Calculated properties

* HfPtS4 in C2/m: HSE06@PBE computed band gap 1.1 eV
* Al3PAs2 in #156: PBEsol computed band gap 1.3 eV
* SnGe2O6 in #21: HSE06 computed band gap 4.5 eV
* CaSrTi2O6 in #25: r2SCANh computed band gap 3.3 eV